Simulation summary

With r2SCAN+rVV10, we obtain for the etch step (*O)SiF3 + CH3F(g) → *OCH3 + SiF4(g) (CH3F breaking the last Si-O back bond; once the site has reacted with 1 HF) on α-quartz SiO2(0001) with 9.7 × 10¹⁴ F atoms/cm² (simulation box with 1.44 nm² in-plane area) (remark: this method missed its lab check on barriers; a barrierless path may exist; a higher saddle may lie on the way; other bonds change too; the saddle covers only a later part of the step) a ΔE‡ relative to the adsorbed reactants of 3.09 eV, a transition-state energy minus the sum of the isolated reactant energies of 2.81 eV and an effective activation energy Ea,eff (largest rise from any state to any subsequent state, desorption included) of 3.09 eV.